According to HSE06, TcNiI6 (P-31m, no. 162) has a theoretical Eg of 1.58 eV.
At the r²SCAN level, AlAg2Mg3 (Fd-3m, no. 227) shows a theoretical Eg of 0.00 eV.
According to HSE06, AlInLi2Te4 (I-4, no. 82) has a theoretical Eg of 2.58 eV.
At the HSE06 level, YPm2Li3S6 (C2/m, no. 12) (remark: 4f levels left out) shows a theoretical Eg of 2.74 eV.
According to HSE06, PuK2RbBr6 (P21/c, no. 14) has a theoretical Eg of 3.60 eV.
At the HSE06 level, CoLaBaO4 (Cm, no. 8) shows a theoretical Eg of 0.00 eV.
At the HSE06 level, Cs2ThBr4Cl2 (C2/m) shows a theoretical Eg of 5.27 eV.
According to r²SCAN, GaTi10Sb5 (I422, no. 97) has a theoretical Eg of 0.00 eV.
At the GW (G0W0 from r²SCAN) level, Zn4KP3 (R-3m, no. 166) shows a theoretical Eg of 1.30 eV.
According to HSE06, AgTeS (P1, no. 1) has a theoretical Eg of 0.82 eV.
According to HSE06, La4CaSi3O13 (P63, no. 173) has a theoretical Eg of 6.49 eV.
At the HSE06 level, CaBr2·4H2O (P-1) shows a theoretical Eg of 5.79 eV.
According to HSE06, C16H16 (P-4n2, no. 118) has a theoretical Eg of 4.20 eV.
According to HSE06, MnZnCaF6 (P-31c, no. 163) has a theoretical Eg of 5.17 eV.
At the HSE06 level, trimanganese diphosphide (Mn3P2) (C2/m, no. 12) shows a theoretical Eg of 0.00 eV.
According to r²SCAN, Bi2Hf4SbAs (P-3m1, no. 164) has a theoretical Eg of 0.00 eV.
At the HSE06 level, Pt2Ca2Ge (Fdd2, no. 43) shows a theoretical Eg of 0.00 eV.
At the r²SCAN+rVV10 level, FrLuPo2 (R-3m) shows a theoretical Eg of 1.32 eV.
According to HSE06, Pb2CaRb3Cl9 (P-3m1, no. 164) has a theoretical Eg of 4.22 eV.
According to r²SCAN, NbNaRb2OF5 (I4mm, no. 107) has a theoretical Eg of 1.78 eV.
According to r²SCAN, Ir6LaGe6 (P6/mmm, no. 191) has a theoretical Eg of 0.00 eV.
According to HSE06, AuMgBiTe3 (P21/m, no. 11) has a theoretical Eg of 0.00 eV.
According to HSE06, Cs2Mo2O5(HAsO4)2·H2O (P-1, no. 2) has a theoretical Eg of 5.01 eV.
At the HSE06 level, Y5Gd3O12 (P1, no. 1) shows a theoretical Eg of 5.40 eV.